At the RPBE level, HCHO adsorbed at the bare (100) face of cubic TaN, distorted (coverage 0.65 per nm², intact) (remark: the thin slab distorts; the surface is metastable, as it has a lower form) shows a shortest bond from adsorbate O to surface Ta of 1.93 Å.